Q: What does r2SCAN with HSE06 band edges give for Nb_W in Ca3WO6 (space group #148) (3b site (0, 0, 0.5), under growth conditions most favorable to the defect)?
A: The defect formation energy ΔH_D,q (q = 0, E_F = E_V) is 1.05 eV and the defect formation energy ΔH_D,q (q = -1, E_F = E_V) is 2.55 eV.

Q: What does r2SCAN with HSE06 band edges give for Mg_Cu in YCuW2O8 (space group #2) (defect formation energy minimized over growth conditions) (remark: further charges may be stable)?
A: The defect formation energy ΔH_D,q (q = +1, E_F = E_V) is -0.08 eV.

Q: What does r2SCAN with HSE06 band edges give for Co_Ti in Sr6TiO8 (space group #225) (defect formation energy minimized over growth conditions) (remark: further charges may be stable)?
A: The defect formation energy ΔH_D,q (q = +3, E_F = E_V) is -0.21 eV, the defect formation energy ΔH_D,q (q = +2, E_F = E_V) is -0.98 eV and the defect formation energy ΔH_D,q (q = +1, E_F = E_V) is -0.43 eV.

Q: What does r2SCAN+rVV10 with HSE06 band edges give for Gd_Y in BaY2Te4 (space group #62) (Wyckoff position 4c at (0.06, 0.25, 0.39), growth conditions giving the defect its lowest formation energy)?
A: The defect formation energy ΔH_D,q (q = 0, E_F = E_V) is 0.00 eV.